{"compound": "Si", "system": "substitutional Ga dopant next to a substitutional Ga dopant (Ga_{Si}–Ga_{Si}), charge -1, spin 1/2, about D3d symmetry, nucleus: Si with 3 Si at 2.34 to 2.36 Å and 1 Ga at 2.38 Å, 2.38 Å from the atom with the most spin, mean of 6 alike", "method": "PBEsol on HSE06 geometries", "net spin on the atom (in its Voronoi cell) [electrons]": 0.028}